First-principles data

[transition-state theory on r2SCAN+rVV10] amorphous SiO2 with 4.1 OH per nm², reaction O-H* + Mo(cht)(CO)3 → O-Mo(CO)3(cht·H)* (Mo(cht)(CO)3 = tricarbonyl(cycloheptatriene)molybdenum) at a full inhibitor layer of bis(dimethylamino)dimethylsilane (bound by SiMe2(NMe2)2 + H* → SiC4H12N* + C2H7N; 2.1 per nm²), less one molecule per cell,, 1.45 nm² cell, gas at 10 Pa (remark: not checked against measurements; a lower path may exist; one patch of a glass that a learned potential made; the product can fall back, so it assumes a further step that takes 1 s; the reference layer relaxed to a lower form; the slab has a lower form; with estimated vibrations): log10 of the net turnover frequency in s⁻¹ at 150 °C, neglecting competing reactions = -13.1, log10 of the net turnover frequency in s⁻¹ at 250 °C, neglecting competing reactions = -13.3, log10 of the net turnover frequency in s⁻¹ at 350 °C, neglecting competing reactions = -13.5